Computed values

gaseous W(O)Et2, name: diethyloxotungsten / ωB97M-V//ωB97X-D3(BJ) (remark: not checked against measurements; a ground state's spin is unsure) / adiabatic electron affinity (anion optimises to a rearranged structure): 2.33 eV
an extra Sc atom in amorphous Si3N4, charge +2, Fermi level at mid-gap, mean over cells' lowest sites / PBEsol on r2SCAN geometries (remark: not checked against measurements; a learned potential made the glass; the guest binds to a flaw of the glass in some cells; an electronic state is unsure; the glass settled further in some cells) / formation energy in the Sc-rich limit (bulk Sc reference): -1.02 eV / insertion energy relative to an isolated Sc atom: -5.56 eV
hexagonal La2O3 (P-3m1), Y on La's site, net spin 0 μB at charge 0 and 1 μB at charge -1 / r²SCAN (remark: one charge would lose its carrier to a band; from an extrapolated curve; such barriers missed their lab check, and real ones can be far lower) / classical barrier to electron trapping by the defect in charge state 0, from configuration-coordinate curves: 0.24 eV / ΔE_b for e⁻ capture (Marcus), initial charge state 0: 0.25 eV
diamond cubic Si (Fd-3m), vacancy of Si, net spin 0 μB at charge +2 and 1 μB at charge +1 / r²SCAN (remark: one charge would lose its carrier to a band; may be wrong, to judge by measurements; such values missed their lab check) / E_rel (q = +2, from the q = +1 geometry): 0.08 eV / S_HR in charge state +2, from the geometry of charge state +1: 4.6 / 1D effective phonon energy ħΩ, charge +2, +2/+1 CCD: 16 meV / E_rel (q = +1, from the q = +2 geometry): 0.06 eV / S_HR in charge state +1, from the geometry of charge state +2: 3.6 / 1D effective phonon energy ħΩ, charge +1, +2/+1 CCD: 15 meV
alpha-aluminium oxide, interstitial N atom, optimal growth conditions for doping, N at -1.03 eV on a chemical-potential scale where the pure element is 0 / r2SCAN with HSE06 band edges (remark: a lower state may be missing; the guest may have taken a host atom's site; not checked against measurements) / formation energy at the VBM for charge state -3: 22.53 eV
polar orthorhombic (Pca21) ZrO2 with uncompensated vacancies on 1.56% of the O sites, (001) film at +2% biaxial strain, Zr32O63 cell / r2SCAN+rVV10 / Bader charge of Zr (average): 2.65 e / Bader charge of O (average): -1.35 e
OH-terminated amorphous SiO2 (4.1 OH nm⁻²), band of the skeletal bend at Hf bonded to three N and O (mixed with the skeletal bend at N bonded to two C and Hf; torsion of CH3 bonded to N; one mode per cell) at the reacting site after the step O-H* + Hf(NEtMe)4 → O-Hf(NEtMe)3* + HNEtMe, 1.5 nm² supercell / r2SCAN+rVV10 (remark: one small patch, and a learned potential made the glass; the product may have lower forms; less sure, as it couples to atoms that were held) / weight of the assigned motion in the band: 22 %
amorphous In-Zn-O with In:Zn = 1:1, O atom (bonded to 3 In and 1 Zn at 1.94 to 2.21 Å), pristine, quenched model 4 / r2SCAN with semicore states (remark: such values missed their lab check; a learned potential made the glass) / ¹⁷O C_Q: -2.37 MHz
cyclo[C(CH3)(O)CHCHCHCH] adsorbed on Rh(211) / rev-vdW-DF2 (remark: this method missed its lab check) / ΔE_form with CH4, H2O and H2 gases as the energy reference: 4.87 eV
non-crystalline In–Ga–Zn oxide with [In]:[Ga]:[Zn] = 2:1:1, O atom (bonded to 3 In and 1 Zn; 3.82 Å from the defect) at an O vacancy (charge +2; the missing O was bonded to 1 In and 2 Ga; nearest metals In at 2.0 Å, Ga at 2.6 Å, Ga at 2.7 Å, Zn at 3.1 Å and Zn at 3.3 Å) / r²SCAN (remark: not checked against measurements; a learned potential made the glass; without the cell's charged background, about 0.2 eV higher per unit of positive charge; with the core hole its sign may differ) / O 1s binding energy shift in the initial-state approximation, relative to the O mean in the pristine film: -0.34 eV / ΔE_B(O 1s, initial state) with respect to the same site in the defect-free cell: 0.01 eV
phosphosilicate glass (PSG) with P:Si = 1:8 (Si32P4O74 model), reaction Si-O + H2 → Si-H + H-O of one molecule with one Si-O bond, bond with min. E_TS among those tested / PBE0-D3(BJ) on r2SCAN+rVV10 geometries (remark: barely checked against measurements; the glass is a bond-switching model; probably about 0.2 eV too low, to judge by coupled cluster on molecules) / energy barrier relative to the most stable pre-reaction complex at the bond: 2.11 eV
gaseous SnH2(NMe2)2, name: bis(dimethylamido)dihydridotin / binary-encounter-Bethe (BEB) theory on Hartree-Fock orbitals with an ωB97M-V threshold (remark: not checked against measurements) / peak electron-impact TICS: 20.1 Å² / incident electron energy at maximum ionization cross section: 72 eV